{"formula": "Fe2Co3PtNi2", "sg": "Pmmm", "xc": "PET-OMat-S (machine-learned potential)", "remark": "without LO-TO splitting", "top optical phonon [cm-1]": 258}
{"formula": "Bi2 Ge1 Te4", "case": "freestanding sheet, +2% in-plane biaxial strain", "xc": "MACE-MPA-0 (machine-learned potential)", "remark": "without LO-TO splitting", "top optical phonon [cm-1]": 181}
{"formula": "C1 Ge2 Si2 Sn1", "sg": "I-4m2, no. 119", "xc": "PBEsol", "remark": "without LO-TO splitting", "top optical phonon [cm-1]": 513}
{"formula": "B2 AlRu", "sg": "Pm-3m", "case": "-3% uniaxial strain along [111], other dimensions held", "xc": "LDA", "remark": "without LO-TO splitting", "top optical phonon [cm-1]": 371}
{"formula": "Sr3GeS", "sg": "P3m1", "xc": "MACE-MPA-0 (machine-learned potential)", "remark": "without LO-TO splitting", "top optical phonon [cm-1]": 178}
{"formula": "Cd2 In3 O8 Sc1", "sg": "R-3m, no. 166", "xc": "MACE-MPA-0 (machine-learned potential)", "remark": "without LO-TO splitting", "top optical phonon [cm-1]": 574}
{"formula": "Al4 As3 P1", "sg": "I-42m, no. 121", "xc": "PET-OMat-S (machine-learned potential)", "remark": "without LO-TO splitting", "top optical phonon [cm-1]": 395}
{"formula": "Ge1 Pb1", "sg": "F-43m, no. 216", "xc": "PBE", "remark": "without LO-TO splitting", "top optical phonon [cm-1]": 167}
{"formula": "Ba4Cu2O3Se3", "sg": "Cm", "xc": "MACE-MPA-0 (machine-learned potential)", "remark": "doubtful: it relaxed to a cell whose proportions differ from the given one's by over 8%; without LO-TO splitting", "top optical phonon [cm-1]": 502}
{"formula": "Mo1 N2 W1", "sg": "P6_3/mmc, no. 194", "case": "-0.75% (0001) biaxial strain", "xc": "PBE", "remark": "without LO-TO splitting", "top optical phonon [cm-1]": 558}
{"formula": "In2 P2 Pb1", "sg": "Cmcm, no. 63", "xc": "PET-OMAD-S (machine-learned potential)", "remark": "without LO-TO splitting", "top optical phonon [cm-1]": 450}
{"formula": "Mg1 W1", "sg": "Cmmm, no. 65", "case": "+1.5% (001) biaxial strain", "xc": "PBEsol", "remark": "without LO-TO splitting", "top optical phonon [cm-1]": 289}